DFT results

Task: estimate the r²SCAN+rVV10 result for Ti2OSe2 (P-1).
Answer: largest atomic moment 1.00 μB, magnetisation 0.03 T, size of the spin polarisation at Fermi level 26 % and lead of parallel spins over the best other order -8 meV per magnetic atom

Task: estimate the r2SCAN result for Ce$_{2}$Se$_{4}$Sr (I$\bar{4}$2d) (remark: the magnetic order is undecided).
Answer: largest atomic moment 1.02 μB and magnetisation 0.00 T